Calculated properties

| Compound | Space group | Case | Functional | Remark | Result |
|---|---|---|---|---|---|
| ordered In$_{0.5}$Ga$_{0.5}$Se | - | 2D slab, +1.5% biaxial strain in its plane | DFT (PBE) | doubtful | E$_{vac}$ − E$_{VBM}$ 5.89 eV |
| GaIn$_2$N$_3$ | Cm | +2.4% uniaxial strain along [001] | GFN1-xTB (tight binding) | - | cell volume per atom 15.8 A^3/atom |
| ordered GaSe$_{0.5}$S$_{0.5}$ | - | 2D slab, -0.5% biaxial strain in its plane | HSE06@PBE | doubtful | conduction band minimum below the vacuum level 3.43 eV |
| ordered Sn$_{0.25}$Ge$_{0.375}$Si$_{0.375}$ | P3m1 | - | MACE-MPA-0 (machine-learned potential) | - | Hill shear modulus 28.92 GPa; Young's modulus (Voigt–Reuss–Hill average) 75.40 GPa; elastic modulus C$_{11}$ 103.9 GPa; elastic modulus C$_{12}$ 46.91 GPa; elastic modulus C$_{13}$ 39.62 GPa; elastic modulus C$_{33}$ 115.8 GPa |
| HfPtS4 | P2/m | -0.75% biaxial strain in the (100) plane | PBE+D3(BJ) | - | cell length a 5.660 Å; unit-cell edge length b 3.569 Å; unit-cell parameter c 5.839 Å; density 7.071 g/cc; average distance from each atom to its closest neighbor 2.443 Å; d$_{min}$(Pt–first shell) 2.415 Å |
| RuNiAl4 | R-3m | - | MACE-MPA-0 (machine-learned potential) | - | elastic modulus C$_{44}$ 37.84 GPa; Poisson's ratio (Hill) 0.333; v$_L$ (polycrystal) 6.001 km s⁻¹; polycrystalline transverse sound velocity 3.005 km s⁻¹; Debye temperature from elastic wave velocities 396.6 K |
| CaPbSn2O6 | P4mm | - | DFT (PBEsol) | - | formation energy from the elements -1.85 eV atom⁻¹ |
| GeSi6C | Pm | +1% biaxial strain in the (010) plane | DFT (PBEsol) | - | E$_{strain}$ 2.249 meV per atom; average in-plane normal stress (+ tensile, − compressive) 2.104 GPa |